First-principles data

[WC] LaAu2GeSb [P4/nmm]: DOS near E_F (about ±0.2 eV) = 0.322 states/eV per atom
[GFN1-xTB (tight binding)] Ti2MgO4 [Cmcm], +1.5% biaxial strain in the (001) plane: volume per atom = 9.0 Å³/atom